PBEsol predicts that tetragonal Zn₄CoMn (space group P4/mmm) (uniaxial [100] strain of -3%) (remark: without LO-TO splitting) has an ω_max(Γ) of 263 cm-1. LDA predicts that cubic Sn₄Mn (space group Im3̄m) has an average volume per atom of 23.8 Å³/atom. LDA gives Ca2O2BrCl (space group C2/m) a Voigt–Reuss–Hill shear modulus of 12.38 GPa, a modulus of elasticity (Hill average) of 33.20 GPa, a highest zone-center phonon frequency of the computed cell of 904.3 cm-1 and an isotropic Poisson ratio (VRH) of 0.341. r2SCAN gives monoclinic NiCaBa (space group P2₁/m) (uniaxial [100] strain of -1%) an a-axis length of 6.065 angstrom, a unit cell dimension b of 4.209 angstrom, a lattice constant c of 8.407 angstrom, a density of 3.713 g/cc, a mean nearest-neighbor separation of 2.815 angstrom and a d_min(Ni–first shell) of 2.438 angstrom.